Calculated properties

Q: What does r²SCAN with a full core hole give for an O atom (neighbours Ga at 1.92 Å (which has 5 O), In at 2.09 Å (5 O), In at 2.16 Å (6 O), In at 2.47 Å (5 O); 3.69 Å from the defect) at an O vacancy (charge +2; the missing O was bonded to 2 In and 2 Ga; nearest metals In at 2.2 Å, Ga at 2.2 Å, Ga at 2.3 Å, In at 2.4 Å and In at 3.0 Å) in amorphous indium gallium zinc oxide with an atomic ratio of In:Ga:Zn = 3:2:1 (remark: such values missed their lab check; a learned potential made the glass; includes a lasting rearrangement of the glass)?
A: The O K-edge XANES onset shift (same atom, with defect minus without) is -0.47 eV and the O K-edge absorption centroid shift relative to the same atom without the defect is 0.41 eV.

Task: estimate the HSE06 hybrid DFT result for W replacing Ga, with added H, close to the interface of the a-SiO₂/a-InGaZnO₄ heterostructure, model no. 2 (1.8 Å deep in a-InGaZnO₄, measured from interface 1) (remark: one site in one model).
Answer: total spin magnetic moment (q = 0) 0.00 μB

Task: estimate the r²SCAN+rVV10 result for one CO2 molecule in amorphous-phase GeSe₂ (saddle-point configuration at one amorphous cell's bottleneck, nearest atom 2.42 Å from the bottleneck center in the gas-free matrix, minimum penetrant–matrix distance O–Se 2.83 Å) (remark: a learned potential made the glass).
Answer: maximum guest harmonic frequency in the frozen-host approximation 2390 1/cm, 2nd highest harmonic vibrational wavenumber of the guest in the rigid glass 1350 1/cm, 3rd highest harmonic frequency of the guest (host atoms fixed) 590 1/cm, rigid-host harmonic frequency ω of guest mode 4 (in descending order of frequency) 550 1/cm, rigid-host harmonic frequency ω of guest mode 5 (in descending order of frequency) 220 1/cm and rigid-host harmonic frequency ω of guest mode 6 (in descending order of frequency) 140 1/cm

Q: What does r2SCAN meta-GGA give for a Ga atom (bonded to 4 O; 3.71 Å from the defect) at interstitial H (charge -1; as H on metal; nearest metals Zn at 1.7 Å, Ga at 1.7 Å, Ga at 2.7 Å, Zn at 2.8 Å and Zn at 3.1 Å) in amorphous gallium zinc oxide with an atomic Ga:Zn ratio of 1:2 (remark: not checked against measurements; a learned potential made the glass; usually not the lowest form at this charge; without the cell's charged background, about 0.2 eV higher per unit of positive charge; with the core hole its sign may differ)?
A: The initial-state Ga 1s core-level binding energy shift relative to the Ga average in the defect-free film is -0.07 eV and the Ga 1s binding energy shift in the initial-state approximation, relative to the same atom without the defect is -0.07 eV.

Task: estimate the harmonic transition-state theory on r²SCAN+rVV10//rev-vdW-DF2 result for the SiH₂Cl₂* → SiHCl₂* + H* elementary reaction on Si-terminated IrSi ((011) facet, axes b < a < c) with an Si precoverage of 7.6 per nm² (cell cross-section 1.57 nm^2) (remark: the same calculation in rev-vdW-DF2 missed its lab check on clean surfaces' barriers).
Answer: log10 k_fwd (s⁻¹) at 200 °C 10.6, log10 k_fwd (s⁻¹) at 300 °C 10.8, log10 k_fwd (s⁻¹) at 400 °C 10.9 and reactive sticking coefficient at 300 °C (log10) -1.3

Task: estimate the harmonic transition-state theory on rev-vdW-DF2 result for the reaction MoF6* + SiH3* → MoF5* + SiH3F* on Mo/Si-terminated tetragonal MoSi2(110) (remark: this method missed its lab check on barriers; only an estimate, as no saddle converged).
Answer: base-10 logarithm of the per-site forward rate constant in s⁻¹ at 200 °C and unit coverages 11.6, base-10 logarithm of the per-site forward rate constant in s⁻¹ at 300 °C and unit coverages 11.8, base-10 logarithm of the per-site forward rate constant in s⁻¹ at 400 °C and unit coverages 11.9 and log10 of the reverse rate constant in s⁻¹ at 300 °C, per site at unit coverages -6.6

Q: What does r²SCAN+rVV10 on r²SCAN geometries give for Rh interstitial in a-Zn₂SiO₄ (q = +3, midgap Fermi level, mean over the most stable site in each supercell) (remark: not checked against measurements; a learned potential made the glass)?
A: The solution energy referenced to bulk Rh is 2.17 eV and the solution energy relative to a free Rh atom is -3.62 eV.

Task: estimate the r2SCAN meta-GGA result for polar Pca2₁ Hf₀.₅Zr₀.₅O₂ containing Sc on 12.5% of cation sites together with compensating O-site vacancies on 3.12% of O sites ((111)-oriented film at 0% epitaxial strain, biaxial, one Hf₁₄Zr₁₄Sc₄O₆₂ special quasirandom structure, uniform switching through the t-phase) (remark: not checked against measurements).
Answer: energy barrier to polarisation reversal, ΔEb 27.7 meV per formula unit, energy offset of the reversed-polarization state from the starting state, without dopant migration 7.0 meV per formula unit and c-axis spontaneous polarization, half the polarization change on switching 40.6 μC cm⁻²

Task: estimate the ωB97X-D3(BJ) result for gaseous TeMe(OSiMe3)⁺ (doublet, cation of: methyl(trimethylsiloxo)tellurium).
Answer: Hirshfeld partial charge on tellurium 0.74 e, net Hirshfeld charge on the Me ligand 0.15 e, Hirshfeld charge of the trimethylsilanolate ligand 0.12 e, Hirshfeld spin population on the Te atom 0.76, integrated Hirshfeld spin density on the methyl group 0.04 and Hirshfeld spin population summed over the trimethylsilanolate ligand 0.19

Q: What does r²SCAN+rVV10 give for Sr-doped, O-deficient tetragonal Hf₀.₅Zr₀.₅O₂ (P42/nmc) with Sr on 3.12% of cation sites and compensating vacancies on 1.56% of O sites (εxx = εyy = 0% referred to the polar phase's (111) plane, this phase's own lowest-energy orientation, one SQS realization, Zr₁₆Hf₁₅SrO₆₃)?
A: The mean Bader charge on Zr atoms is 2.69 e.

Task: estimate the HISS result for oxygen vacancy near the Al₂O₃/Al₀.₂₅Ga₀.₇₅N(0001) interface (1.1 Å into the amorphous Al2O3 from interface 1, the Ga face, (0001), of Al0.25Ga0.75N against Al2O3, total charge 0, reaction: the O vacancy + H2 → 2 H on its cations) (remark: one path at one site in one model; not checked against measurements).
Answer: initial-state energy relative to the isolated neutral site and gas-phase H₂ 0.81 eV, ETS relative to neutral site + H₂(g) 0.98 eV and EFS relative to neutral site + H₂(g) -1.41 eV

Q: What does ωB97M-V//r²SCAN+rVV10 give for the reaction Si* + F* + Htfac(g) → Si(tfac)* + HF(g) (tfac = trifluoroacetylacetonate) at a top Si atom (originally bonded to 3 N and 1 F) on β-Si₃N₄(0001) facet functionalized with F at 6.0/nm² and NH at 6.0/nm² (1.50 nm^2 surface supercell) (remark: not checked against measurements)?
A: The ligand uptake energy (negative = exothermic) is 0.39 eV.

Q: What does r2SCAN meta-GGA give for an In atom (bonded to 5 O; to 6 O without the defect; 2.48 Å from the defect) at an O vacancy (charge +2; the missing O was bonded to 4 In; nearest metals In at 2.3 Å, In at 2.5 Å, In at 2.5 Å, In at 3.1 Å and In at 3.6 Å) in amorphous indium gallium zinc oxide with an atomic ratio of In:Ga:Zn = 10:1:1 (remark: not checked against measurements; a learned potential made the glass; without the cell's charged background, about 0.2 eV higher per unit of positive charge; with the core hole its sign may differ)?
A: The initial-state In 1s core-level binding energy shift relative to the In average in the defect-free film is 0.27 eV and the In 1s binding energy shift in the initial-state approximation, relative to the same atom without the defect is 0.39 eV.

Q: What does TASK on r²SCAN geometries give for Li-doped ZnTe (F-43m, 6.25% of Zn sites substituted, 1.1×10²¹ cm⁻³) (periodic dopant array, charge state q = 0, cell fixed to the undoped r2SCAN+rVV10 lattice, no SOC) (remark: not checked against measurements)?
A: The Fermi level depth below the valence band maximum (undoped host, rigid-band approximation, same hole concentration) is 0.258 eV and the N(EF) of the undoped host with rigid bands at the same hole concentration is 6.8e+21 per eV per cm³.

Task: estimate the harmonic transition-state theory on r²SCAN+rVV10//rev-vdW-DF2 result for hydrogen transfer from adsorbed CH₃CH₂CH₂CH₃ to the Si-terminated HfSi(210) surface (b < c < a setting) to form adsorbed CH₃CH₂CH₂CH₂ (remark: the same calculation in rev-vdW-DF2 missed its lab check on barriers).
Answer: log10 k_fwd (s⁻¹) at 200 °C 2.3, log10 k_fwd (s⁻¹) at 300 °C 4.0, log10 k_fwd (s⁻¹) at 400 °C 5.2, log10 of the reverse rate constant in s⁻¹ at 300 °C, per site at unit coverages 9.0 and reactive sticking coefficient at 300 °C (log10) -7.0

Q: What does binary-encounter-Bethe (BEB) theory on G0W0 levels//ωB97X-D3(BJ) give for gaseous Y(SiH3)3 (name: tris(silyl)yttrium) (remark: not checked against measurements)?
A: The maximum total electron-impact ionization cross section is 20.9 Å² and the electron kinetic energy at the ionisation cross-section peak (E_peak) is 54 eV.

Q: What does HSE06 ΔSCF give for a Hf atom (bonded to 6 O at 1.98 to 2.28 Å; 3.4 Å from the defect's centre; 3.6 Å into the amorphous HfO2 from the SiO2/HfO2 interface nearest the channel's lower face) at an O vacancy (charge +2; 4.8 Å into the amorphous HfO2 from the SiO2/HfO2 interface nearest the channel's upper face) in a stack of HfO₂/SiO₂/Si(110) (remark: atoms' shifts narrowly missed their lab check; one small model of the interface; includes a wider rearrangement of the stack; a final state kept from drawing electrons into an empty level; the frozen core made Hf's shifts 21% too large in test molecules)?
A: The Hf 4f core-level shift with respect to the mean binding energy in the interior of a-HfO₂ without the defect is 0.91 eV.

Task: estimate the HSE06 hybrid DFT result for interstitial Al inside the layer in free-standing monolayer 2H-MoSe2 (remark: the same atoms are lower as another defect; not checked against measurements).
Answer: binding energy of the free neutral atom to the sheet (positive if bound) -0.27 eV

Q: What does RPBE//r²SCAN+rVV10 give for the reaction WCl4* → WCl3* + Cl* (further dissociation; following WCl5 → WCl4* + Cl*; the grafted W is bonded to four Al of the surface) on unpassivated Al(111) surface (periodic surface cell, 1.10 nm²) (remark: not checked against measurements)?
A: The ΔE_rxn is 0.36 eV and the reaction energy to the product, at the best site found is -0.15 eV.

Task: estimate the ωB97X-D3(BJ) result for gaseous SiH(CH3)2(OCH2CH3).
Answer: dipole moment 0.86 D

Q: What does r2SCAN meta-GGA give for an O atom (bonded to 1 Ga and 2 Zn; to 1 In, 1 Ga and 2 Zn without the defect; 1.64 Å from the defect) at interstitial H (charge +1; as a hydroxyl; nearest metals Ga at 2.5 Å, Ga at 2.5 Å, Zn at 2.6 Å, In at 2.7 Å and In at 2.7 Å) in amorphous indium gallium zinc oxide with an atomic ratio of In:Ga:Zn = 2:1:2 (remark: such values missed their lab check; a learned potential made the glass; includes a lasting rearrangement of the glass)?
A: The C_Q(¹⁷O) is -4.24 MHz and the electric field gradient asymmetry parameter is 0.83.

Task: estimate the ωB97M-V/SMD//B3LYP-D4 result for the aqueous acid-hydrolysis intermediate for Si-O bond cleavage in the SiO₂ cluster model Si(OH)₃-OSiH₃ with H₃O⁺ (6 further explicit waters, etchant at 1 mol/L, associative path; at this point: adduct).
Answer: Si-O WBO (bond to leaving group) 0.60, IAO-derived charge of the silicon center 1.88 e and q_IAO(leaving O) -1.04 e

Q: What does LAK on r²SCAN geometries give for a Ga atom (with a share of the trapped electrons; neighbours O at 1.95, 1.97, 2.09 and 2.24 Å; nearest metal Zn at 2.34 Å; 3.68 Å from the defect) at interstitial H (charge -1; as a hydroxyl; nearest metals Zn at 2.5 Å, Ga at 2.5 Å, Zn at 2.6 Å, Ga at 2.8 Å and Ga at 3.0 Å) in amorphous Ga-Zn oxide (Ga:Zn = 5:1) (remark: such values missed their lab check; a learned potential made the glass; metals trap two of the electrons)?
A: The C_Q (e²qQ/h) of ⁷¹Ga is -30.0 MHz and the electric field gradient asymmetry parameter is 0.27.

Q: What does r²SCAN+rVV10 give for the band of the antisymmetric deformation of CH3 bonded to N (the lower in wavenumber of 2 such; 2 modes per cell) at the reacting site after the step SiMe3(NMe2) → SiMe3* + NMe2* on Mo(110) (clean) (supercell cross-section 1.1 nm²) (remark: such values missed their lab check in r2SCAN+rVV10; the product may have lower forms)?
A: The harmonic freq. (intensity-weighted avg.) is 1383 1/cm and the harmonic band position after H → D exchange is 992 1/cm.

Task: estimate the HSE06 ΔSCF on r²SCAN+rVV10 geometries result for an N atom (in C8H23HfN4; bonded to 2 C and Hf; N-C 1.45 Å, N-Hf 2.03 Å) of reacted Hf(NMe2)4 (split into C8H23HfN4 (on C) and H (on C)) on symmetrically dimerized bare diamond(100)(2×1) surface (surface coverage 0.99 nm⁻²) (remark: its lab check passed, but had no case like this; other products may be lower).
Answer: binding energy Eb of the nitrogen 1s level with respect to the vacuum level of the surface without adsorbates (calibrated to one measured line) 403.31 eV

Q: What does r2SCAN meta-GGA give for Zn-site Sc (Sc_{Zn}) in cubic zinc sulfide (charge +1, atom: S with 3 Zn at 2.38 Å and 1 Sc at 2.44 Å, 2.4 Å from the defect)?
A: The ground-state Bader charge of S is -1.05 e and the Bader charge difference Δq of S (defective minus pristine crystal) is -0.11 e.

Q: What does RPBE//rev-vdW-DF2 give for the dissociation of adsorbed HI into adsorbed H and I on Ir(111) with 7.8 preadsorbed CO per nm² (cell cross-section 1.03 nm^2) (remark: not checked against measurements; the layer rearranges into a higher form than its reference, and a lower one may exist; an adsorbed state may be short-lived)?
A: The reaction energy at infinite separation of the adsorbed species is -1.48 eV.

Task: estimate the PW6B95-D3(BJ)//ωB97X-D3(BJ) result for the gas-phase ligand exchange Ir(hfac)(CO)2 + Si2H6 → IrH(CO)2 + CF3C(O)CHC(CF3)OSiH2SiH3 (hfac: hexafluoroacetylacetonate) (remark: not checked against measurements; DFT didn't confirm the whole path; part of the path wasn't followed, so the barrier may be higher).
Answer: enthalpy of the singlet transition state for step 1 of 2 relative to the separated reactants at 298 K 59.1 kJ/mol

Q: What does RPBE//rev-vdW-DF2 give for the reaction Ru(EtCp)(dmpd)(g) + 13/3 HCHO(g) → Ru(s) + 7 C2H2(g) + 13/3 CO(g) + 22/3 H2(g) (dmpd: 2,4-dimethylpentadienyl) (remark: this method missed its lab check, putting depositions too far uphill)?
A: The ΔEel for the reaction is 17.13 eV, the thermodynamic driving force as ΔG of reaction at 200 °C, each gas at 1 bar is 5.81 eV, the thermodynamic driving force as ΔG of reaction at 300 °C, each gas at 1 bar is 3.86 eV and the thermodynamic driving force as ΔG of reaction at 400 °C, each gas at 1 bar is 1.90 eV.

Task: estimate the binary-encounter-Bethe (BEB) theory on G0W0 levels//ωB97X-D3(BJ) result for gaseous Mo(CO)4(NMe3) (name: tetracarbonyl(trimethylamine)molybdenum) (remark: not checked against measurements).
Answer: maximum total electron-impact ionization cross section 30.4 Å² and electron kinetic energy at the ionisation cross-section peak (E_peak) 80 eV

Q: What does LAK on r²SCAN geometries give for an O atom (bonded to 3 Ga; 2.93 Å from the defect) at an O vacancy holding one H (charge +1; as H on metal; the missing O was bonded to 3 Ga; nearest metals Ga at 1.9 Å, Ga at 2.2 Å, Ga at 2.5 Å, Ga at 3.4 Å and Ga at 3.4 Å) in amorphous indium gallium oxide with an atomic In:Ga ratio of 1:5 (remark: such values missed their lab check; a learned potential made the glass; includes a lasting rearrangement of the glass)?
A: The C_Q(¹⁷O) is 4.07 MHz.

Q: What does r2SCAN meta-GGA give for the vacancy–S complex (Va_{Zn}–S_{O}) in B4 zinc oxide (charge 0, Cs symmetry, atom: the defect's S, with 1 O and 2 Zn as neighbours)?
A: The largest principal self-force constant with all other atoms frozen is 15.9 eV/Å², the on-site IFC (intermediate axis, other atoms fixed) is 9.76 eV/Å² and the on-site force constant along the softest direction (all other atoms fixed) is 9.32 eV/Å².